Relaxed structures from a DFT study of the reaction Si3H8* → SiH3SiH2SiH2* + H* on Si-terminated TaSi2(10-12) precovered with 7.9 CH3O per nm²

They can include metastable forms and reference structures, such as a clean host or a free molecule. Learned potentials proposed many of the starting structures, and made any amorphous part.

A slab (C12H36O12Si60Ta27), relaxed in rev-vdW-DF2 with the first 45 atoms held:
147
Lattice="14.3049 0 0 -4.6427 10.6756 0 0 0 27.5" pbc="T T F"
Si 10.787 1.638 6
Si 6.519 2.264 6.038
Si -0.298 5.197 6
Si 9.74 5.822 6.038
Si 2.923 8.755 6
Si -1.344 9.381 6.038
Si 13.721 0.529 6.488
Si 2.636 4.087 6.488
Si 5.857 7.646 6.488
Ta 8.317 0.564 6.88
Si 4.068 1.101 6.86
Ta 11.538 4.123 6.88
Si 7.289 4.66 6.86
Ta 0.454 7.681 6.88
Si 10.509 8.218 6.86
Ta 0.257 3.004 7.31
Ta 3.478 6.563 7.31
Ta 6.698 10.121 7.31
Ta 1.67 0.107 7.74
Ta 4.891 3.665 7.74
Ta 8.112 7.224 7.74
Si 9.069 3.049 7.759
Si -2.015 6.607 7.759
Si 1.205 10.166 7.759
Si 12.182 1.921 8.132
Si 1.098 5.48 8.132
Si 4.319 9.038 8.132
Si 6.761 2.045 8.581
Si 2.493 2.671 8.62
Si 9.981 5.604 8.581
Si 5.714 6.229 8.62
Si -1.103 9.162 8.581
Si 8.935 9.788 8.62
Si 9.695 0.936 9.069
Si -1.389 4.494 9.069
Si 1.831 8.053 9.069
Si 0.042 1.508 9.442
Si 3.263 5.067 9.442
Si 6.483 8.625 9.442
Ta 4.291 0.971 9.461
Ta 7.512 4.53 9.461
Ta 10.733 8.088 9.461
Ta 10.536 3.411 9.891
Ta -0.548 6.97 9.891
Ta 2.672 10.528 9.891
Ta 11.963 0.514 10.268
Si 5.069 3.459 10.331
Ta 0.87 4.075 10.301
Si 8.287 7.011 10.325
Ta 4.101 7.634 10.287
Si -2.805 10.583 10.34
Si 8.185 2.317 10.666
Si 11.4 5.861 10.676
Si 0.32 9.453 10.7
Si 12.799 3.081 11.109
Si 4.912 10.2 11.148
Si 2.672 2.461 11.292
Si 5.922 6.01 11.255
Si 1.672 6.665 11.266
Si 9.149 9.596 11.364
Si 8.875 4.908 11.724
Si -2.146 8.46 11.68
Si 5.673 1.393 11.768
Ta 3.49 5.014 11.969
Ta 6.696 8.541 11.994
Ta 0.247 1.448 12.067
Si 10.385 1.912 12.117
Si 2.509 9.014 12.147
Si -0.738 5.5 12.164
Ta 3.371 0.219 12.396
Ta 6.591 3.792 12.429
Ta 9.824 7.325 12.396
Ta 7.986 0.914 12.773
Ta 11.121 4.42 12.806
Si 12.079 0.283 12.859
Si 4.323 7.549 12.895
Ta 0.09 8.067 12.875
Si 0.898 3.87 12.985
Si 4.202 2.877 13.135
Si 7.466 6.371 13.155
Si -3.587 9.889 13.313
Si 12.683 2.513 13.619
Si 8.964 3.159 13.597
Si -2.232 6.7 13.651
Si 1.098 10.441 13.692
Si 5.065 9.852 13.792
Si 2.57 5.761 14.215
O 0.386 0.484 14.304
O 6.74 5.234 14.278
O 10.092 8.567 14.32
O 3.554 1.955 14.408
O 1.45 7.097 14.496
O 1.348 4.494 14.682
O -1.311 7.771 14.653
O 11.933 5.342 14.787
H 8.17 9.086 14.998
O 12.777 2.436 15.31
O 5.491 0.033 15.363
H 1.24 2.02 15.405
C 9.122 8.682 15.376
O 5.574 9.386 15.355
C 1.02 0.953 15.502
H 8.208 4.564 15.617
C 7.189 4.987 15.616
H 5.013 6.845 15.593
H 2.643 8.409 15.593
H 1.957 0.406 15.682
O 3.317 5.616 15.704
C 1.693 7.857 15.699
H 7.222 1.128 15.806
C 3.82 2.301 15.775
H -0.067 5.573 15.783
H 10.2 5.865 15.838
H 8.944 7.669 15.767
H 0.888 8.58 15.826
H 12.124 0.534 15.867
H 10.865 1.802 15.861
H 4.843 2.696 15.877
H -0.173 3.79 15.928
C 0.509 4.644 15.87
C -1.562 8.354 15.939
H -1.157 9.377 15.939
C 11.157 5.33 15.983
C 11.93 1.6 16.079
H 3.111 3.078 16.099
H 6.502 4.26 16.073
H -2.641 8.376 16.136
H 10.941 4.284 16.242
H 7.175 5.929 16.186
H 9.514 9.326 16.178
C 6.446 0.51 16.295
H 0.33 0.798 16.346
C 4.356 6.344 16.323
H 9.306 0.274 16.412
H 3.727 1.402 16.396
H 1.747 7.188 16.569
C 5.115 9.955 16.568
H 1.19 4.681 16.73
H -1.06 7.76 16.721
H 11.727 5.803 16.801
H 2.297 10.34 16.803
H 4.947 5.647 16.935
H 3.94 7.112 16.997
H 4.362 9.301 17.041
H 5.934 1.115 17.061
H 12.121 1.8 17.147
H 5.965 10.054 17.264
